Calculated properties

With r2SCAN, we obtain for the promethium yttrium silicide Pm2YSi2 [No. 127] a modulus of elasticity in shear of 53 GPa and an E-modulus of 128 GPa.